| Crystal | Case | Functional | Quadrupole coupling eQVzz/h of ¹⁷O [MHz] | Net spin on the atom (in its Voronoi cell) [electrons] |
|---|---|---|---|---|
| baddeleyite-type hafnium oxide | W(Hf)–S(O) center, charge 0, spin 1, on the O site with 3 Hf at a mean 2.08 Å, about C1 symmetry, nucleus: O with 1 W at 2.10 Å and 3 Hf at 2.13 to 2.25 Å, 2.1 Å from the atom with the most spin | r²SCAN on HSE06 geometries | -1.48 | 0.072 |
| alpha-alumina | Zr(Al)–Y(Al) center, charge -1, spin 1, about C1 symmetry, nucleus: O with 2 Al at 1.74 to 1.83 Å, 1 Zr at 2.10 Å and 1 Y at 2.21 Å, 2.1 Å from the atom with the most spin | r²SCAN on HSE06 geometries | -2.15 | 0.099 |